DFT results

bare monoclinic HfO2(-111), one impact of a neutral 25 eV C atom, incident along the normal, on a line that passes 0.80 Å from O 1.2 Å below the top and 1.59 Å from Hf 1.2 Å below the top, slab at 0 K, at the moment of the greatest force on the projectile by RPBE on r2SCAN geometries (remark: not checked against measurements; one trajectory, not a mean) => potential energy referenced to the undisturbed surface and a distant projectile 9.80 eV